compound	symmetry	system	functional	remark	result
CoPdGe2Si2	R-3m, rhombohedral	-	MACE-MPA-0 (machine-learned potential)	without LO-TO splitting	highest zone-center phonon 274 cm-1
Hf3In2	R-3m, rhombohedral	pressure: 2 GPa	AM05	-	volume 20.8 Å³/atom